First-principles data

Crystal; Symmetry; Functional; Enthalpy of formation [eV atom⁻¹]
Ca1 In2 Sb4 Sr2; C2/m; r2SCAN+rVV10; -0.82
Cr11 K3 S18; C2/m; r²SCAN; -1.17
Hf1 Na2 Se4 Sn1; P2/m; r2SCAN+rVV10; -1.22
As2 In1 Sc6 Se3; C2/m; r²SCAN; -1.51
Al2 Pd3 Pt1 Y2; P3m1; r²SCAN; -1.05
C17H17NO4Zn; C2; r2SCAN+rVV10; -0.28
TbMg; Pm-3m; r²SCAN; -0.11
Cs1 F5 O1 Ti1 Zn1; Imma; r²SCAN; -3.17